Calculations on a shorted thin-film capacitor of wurtzite-structured Al0.67Sc0.33N(0001) with Ti-terminated TiN(111) as top and bottom electrodes (8 cation planes thick, ordered alloy with zigzag chains of the rarer cation, rock-salt TiN strained to fit the film, abrupt single-domain model, with Hf in place of all the outermost cations at its top interface, polarized toward the top interface, at the interface that the polarization points toward) with r2SCAN+rVV10 (remark: not checked against measurements; the electrode is strained by up to 5.6%; the film reconstructed here) yield a N_contacts/A for N(film)–Ti(electrode) of 10.9 per nm², a closest N(film)···Ti(electrode) contact of 2.14 Å, an average N(film)–Ti(electrode) bond length of 2.14 Å, a N_contacts/A for Hf(film)–Ti(electrode) of 43.4 per nm², a closest Hf(film)···Ti(electrode) contact of 2.83 Å and an average Hf(film)–Ti(electrode) bond length of 3.32 Å. With r2SCAN+rVV10, we obtain for a shorted capacitor of wurtzite Ga0.67Sc0.33N (0001) between Ti-ended TiB2(0001) electrodes (8 cation planes thick, ordered alloy with zigzag chains of the rarer cation, AlB2-type TiB2 strained to fit the film, single domain, at the interface that the polarization points toward) (remark: not checked against measurements; the electrode is strained by up to 5.3%; an interface reacted; the film reconstructed here) a N_contacts/A for N(film)–Ti(electrode) of 31.7 per nm², a closest N(film)···Ti(electrode) contact of 2.05 Å, an average N(film)–Ti(electrode) bond length of 2.07 Å, a N_contacts/A for Ga(film)–Ti(electrode) of 14.1 per nm², a closest Ga(film)···Ti(electrode) contact of 2.58 Å and an average Ga(film)–Ti(electrode) bond length of 2.86 Å.